DFT results

Compound; Symmetry; Method; N(E) within ~0.4 eV of E_F [states/eV per atom]
Pd₃Ag₂Sn; P2/m; HSE; 0.243